{"formula": "amorphous Ga-Zn oxide (Ga:Zn = 1:5)", "case": "O atom (neighbours Ga at 1.82 Å (which has 4 O), Zn at 1.93 Å (4 O), Zn at 1.96 Å (3 O); 2.5 Å from the defect) at an O vacancy (charge 0; the missing O was bonded to 1 Ga and 3 Zn; nearest metals Zn at 1.5 Å, Zn at 1.6 Å, Zn at 1.6 Å, Ga at 2.6 Å and Zn at 3.2 Å)", "xc": "HSE06 ΔSCF on r2SCAN geometries", "remark": "not checked against measurements; a learned potential made the glass", "O 1s core-level binding energy shift relative to the O average in the defect-free film [eV]": -0.76}
{"formula": "amorphous In-Zn oxide (In:Zn = 2:1)", "case": "O atom (neighbours In at 2.05 Å (which has 5 O), In at 2.13 Å (4 O), In at 2.19 Å (5 O); 3.24 Å from the defect) at an O vacancy (charge 0; the missing O was bonded to 3 In and 1 Zn; nearest metals In at 2.0 Å, In at 2.1 Å, In at 2.5 Å, Zn at 2.8 Å and In at 3.0 Å)", "xc": "HSE06 ΔSCF on r2SCAN geometries", "remark": "not checked against measurements; a learned potential made the glass; it may ionize in a larger cell", "O 1s core-level binding energy shift relative to the O average in the defect-free film [eV]": -0.54}